DFT results

When a regular Si-N bond adjacent to the Si2N2O/Si(001) interface (2.2 Å into the amorphous Si2N2O from interface 1, total charge 0, reaction: Si-N + H2 → Si-H + H-N) is calculated with HSE06 (remark: one path at one site in one model; the top is that of the reactants' approach, before the bond breaks; not checked against measurements), the TS energy referenced to the separated reactants, neutral site and gas-phase H2 is 1.66 eV.

When the band of the symmetric N-H stretch of hydrogen-bonded NH2 bonded to Hf and Si (one mode per cell) at the reacting site after the step N-HfCl3* + N2H4 → N-HfCl2(NHNH2)* + HCl (earlier: HfCl4 binds at N-H and loses Cl as HCl) on β-Si3N4(0001) surface terminated with 6.0 NH2 and 6.0 NH per nm² (slab model with a cell area of 1.5 nm²) is calculated with GGA-PBEsol (remark: such values missed their lab check in r2SCAN+rVV10; the product may have lower forms), the harmonic normal-mode frequency is 3153 cm^-1.